Compound	Space group	Functional	Permittivity at 633 nm (ε1)	Permittivity at 633 nm (ε2)
Sc3Rh2In4	P-6, hexagonal	DFT-r2SCAN	4.5	21